Computed values

TiNbCu4 [F-43m, #216], +1% biaxial strain in the (001) plane by DFT-LDA -> density of states within about 0.2 eV of the Fermi energy 1.671 states/eV per atom, E_strain 1.753 meV atom⁻¹, average in-plane normal stress (+ tensile, − compressive) 2.278 GPa
W2O3S3 [Cmm2, #35], at 4 GPa by r2SCAN meta-GGA (remark: doubtful) -> density of states within about 0.2 eV of the Fermi energy 0.099 states/eV per atom
WReTe4 [P-6m2, #187] by r2SCAN meta-GGA -> density of states within about 0.2 eV of the Fermi energy 0.535 states/eV per atom
NbWC2 [Pmm2, #25] by DFT (PBEsol) -> density of states within about 0.2 eV of the Fermi energy 0.618 states/eV per atom, average vF 3.687 10⁵ m/s
NaBi2 [Fd-3m, #227] by MS2 (remark: doubtful) -> density of states within about 0.2 eV of the Fermi energy 0.388 states/eV per atom
Ni5AuSn2 [Amm2], at 5 GPa by DFT (PBEsol) -> density of states within about 0.2 eV of the Fermi energy 0.567 states/eV per atom
ordered Ge0.75Sn0.25 [P-4m2, #115], +2% biaxial strain in the (100) plane, other dimensions held by WC -> density of states within about 0.2 eV of the Fermi energy 0.087 states/eV per atom
VSiC2 [P6_3mc, #186], on the lattice of WSiC2 by DFT-LDA -> density of states within about 0.2 eV of the Fermi energy 0.545 states/eV per atom
Sr2PVO6 [P4/mmm] by DFT (PBEsol) -> density of states within about 0.2 eV of the Fermi energy 0.204 states/eV per atom, spin polarisation of the electronic states near the Fermi level 47.18 %, maximum local spin moment 1.260 μ_B
ordered NiGe0.25Si0.75 [R3, #146], -1.5% biaxial strain in the (10-10) plane by DFT-LDA -> density of states within about 0.2 eV of the Fermi energy 0.351 states/eV per atom
CsCl-type RuGa by DFT (PBEsol) -> density of states within about 0.2 eV of the Fermi energy 0.869 states/eV per atom, average vF 4.931 10⁵ m/s, orientationally averaged unscreened plasma frequency 7.529 eV, direction-averaged resistivity scaling figure of merit (ρ0λ) 5.704 10⁻¹⁶ Ω m²
CsBiO3 [Pm-3m, #221], on the lattice of RbBiO3 by DFT (PBEsol) (remark: doubtful) -> density of states within about 0.2 eV of the Fermi energy 0.505 states/eV per atom
Si2CGe [P3m1, #156], -3.6% uniaxial strain along [0001], other dimensions held by WC -> density of states within about 0.2 eV of the Fermi energy 0.202 states/eV per atom, average vF 4.720 10⁵ m/s
HfWC [P3m1, #156] by vdW-DF2 -> density of states within about 0.2 eV of the Fermi energy 0.342 states/eV per atom, average vF 2.156 10⁵ m/s, Hill shear modulus 108.0 GPa, Hill-averaged Young's modulus 277.7 GPa, elastic stiffness constant C11 374.2 GPa, elastic stiffness constant C12 137.9 GPa
La2AgInSb4 [P-4m2, #115], at 6 GPa by DFT (PBEsol) -> density of states within about 0.2 eV of the Fermi energy 0.457 states/eV per atom
TiTaSi2 [Pmm2, #25] by TPSS -> density of states within about 0.2 eV of the Fermi energy 0.537 states/eV per atom